Computed values

Rh2CoAl3 in P4/mmm by LAK => computed VBM–CBM gap 0.00 eV
Rh2AgGe in Fm-3m by PBEsol+DMFT => computed VBM–CBM gap 0.00 eV
VPtS2Se2 in Pm, at the lattice parameters of TaPtS2Se2 by HSE06+D3(BJ) (remark: doubtful) => computed VBM–CBM gap 0.82 eV
AgCu in P4/mmm by r2SCAN+D3(BJ) => computed VBM–CBM gap 0.00 eV
CrO in P-62m by LDA (remark: not the ground state) => computed VBM–CBM gap 0.00 eV
Mn4Hg2SeTe5 in Cm by HSE06 => computed VBM–CBM gap 0.96 eV
μ-Nb6Co7 in R-3m, at 15 GPa by PBEsol => computed VBM–CBM gap 0.00 eV
ZrVSi in P-62m by HSE06 => computed VBM–CBM gap 0.00 eV